At the DFT (PBEsol) level, the band of the rock of CH3 bonded to Si (mixed with the torsion of OH bonded to Si; the 2nd highest in wavenumber of 3 such; one mode per cell) at the reacting site after the step O-H* + SiMe3(OMe) → O-SiMe2(OMe)* + CH4 on amorphous SiO2 with 4.1 OH/nm² (simulation cell of 1.5 nm²) (remark: such values missed their lab check in r2SCAN+rVV10; one small patch, and a learned potential made the glass; the product may have lower forms) shows a harmonic wavenumber of 723 cm-1.

At the DFT (PBEsol) level, the band of the symmetric Mo-O stretch of O bonded to Mo (one mode per cell) at the reacting site after the step O-H* + MoO2Cl2 → O-MoO2Cl* + HCl on saturated GaAs(110) with one Ga–OH bond per topmost Ga and one As–H bond per topmost As (simulation cell of 1.4 nm²) (remark: the product may have lower forms) shows a harmonic wavenumber of 971 cm-1.

According to DFT (PBEsol), the band of the rock of CH3 bonded to C (mixed with the C-C stretch of CH3 bonded to C; the 3rd highest in wavenumber of 5 such; 4 modes per cell) at the reacting site after the step SiH3(NiPr2) → SiH3* + NiPr2* on clean Ru(0001) (simulation cell of 1.0 nm²) (remark: such values missed their lab check in r2SCAN+rVV10; the product may have lower forms) has a harmonic wavenumber (intensity-weighted mean) of 864 cm-1.

At the r2SCAN+rVV10 level, the band of the Hf-O stretch of OH bonded to two Hf (the lower in wavenumber of 2 such; one mode per cell) at the reacting site after the step O-HfCl3* + H2O → O-HfCl2(OH)* + HCl (earlier: HfCl4 binds at O-H and loses Cl as HCl) on hydroxylated (-111)-oriented monoclinic HfO2 surface with 2.3 × 10¹⁴ terminal and 2.3 × 10¹⁴ bridging OH per cm² (simulation cell of 1.3 nm²) (remark: such values missed their lab check in r2SCAN+rVV10; the product may have lower forms; less sure, as it couples to atoms that were held) shows a harmonic wavenumber of 438 cm-1 and a harmonic wavenumber with D in place of H of 423 cm-1.

At the DFT (PBEsol) level, the band of the symmetric Si-Cl stretch of Cl bonded to Si (mixed with the Si-Si stretch of SiH bonded to two Cl and Si; one mode per cell) at the reacting site after the step SiH2Cl2(g) → SiHCl2* + H* (at an adatom and the nearest rest atom (bare Si and bare Si)) on bare Si(111)-2×2 with adatoms (simulation cell of 1.5 nm²) (remark: the product may have lower forms) shows a harmonic wavenumber of 524 cm-1.

According to RPBE at r2SCAN's lattice, a defect pair of N incorporated on the P sublattice and O incorporated on the P sublattice in cubic indium phosphide (F-43m) (charge +1, Cs symmetry, local vibrational mode: the 2nd highest of 6) (remark: the structure may be metastable in r2SCAN) has a harmonic wavenumber (64-site cell, one k-point) of 421 cm-1.

According to RPBE at r2SCAN's lattice, Si on Ga's site next to interstitial N in wurtzite GaN (P63mc) (charge +1, Cs symmetry, local vibrational mode: the 2nd highest of 11, shared by the defect's N and Si) has a harmonic wavenumber of 861 cm-1.

At the r2SCAN+rVV10 level, the band of the antisymmetric N-H stretch of weakly hydrogen-bonded NH2 bonded to Si (one mode per cell) at the reacting site before the step N-H* + B2H6 → N-B2H5* + H2 on β-Si3N4(0001) functionalized with NH2 at 6.0/nm² and NH at 6.0/nm² (simulation cell of 1.5 nm²) (remark: such values missed their lab check in r2SCAN+rVV10) shows a harmonic wavenumber of 3601 cm-1 and a harmonic wavenumber with D in place of H of 2654 cm-1.

According to rev-vdW-DF2, the band of the bend of CH bonded to two C (mixed with the skeletal bend at C bonded to two C and Si; the 8th highest in wavenumber of 9 such; one mode per cell) at the reacting site after the step O-H* + SiPh(OMe)3 → O-SiPh(OMe)2* + MeOH on hydroxylated α-Al2O3(0001) with a bridging OH density of 15.3 nm⁻² (simulation cell of 1.4 nm²) (remark: such values missed their lab check in r2SCAN+rVV10; the product may have lower forms) has a harmonic wavenumber of 734 cm-1.

At the DFT (PBEsol) level, the band of the O-H stretch of weakly hydrogen-bonded OH bonded to Ga (one mode per cell) at the reacting site before the step O-H* + SiMe3(NMe2) → O-SiMe3* + HNMe2 on amorphous InGaZnO4 with 6.9 OH per nm² (1.2 nm² cell) (remark: such values missed their lab check in r2SCAN+rVV10; one small patch, and a learned potential made the glass) shows a harmonic wavenumber of 3478 cm-1.

According to rev-vdW-DF2, the band of the twist of NH2 bonded to two Rh (2 modes per cell) at the reacting site after the step N2H4 → NH2* + NH2* (N2H4 dissociates at its N-N bond) on clean Rh(111) (simulation cell of 1.0 nm²) (remark: such values missed their lab check in r2SCAN+rVV10; the product may have lower forms) has a harmonic wavenumber (intensity-weighted mean) of 645 cm-1.

According to rev-vdW-DF2, the band of the Hf-O stretch of O bonded to Hf and three La (mixed with the La-O stretch of O bonded to Hf and three La; one mode per cell) at the reacting site after the step O-H* + HfCl4 → O-HfCl3* + HCl on hydroxyl-covered (0001) facet of hexagonal-phase La2O3 (10.0 OH/nm²) (simulation cell of 1.2 nm²) (remark: such values missed their lab check in r2SCAN+rVV10; one of several forms of this termination; the product may have lower forms) has a harmonic wavenumber of 636 cm-1.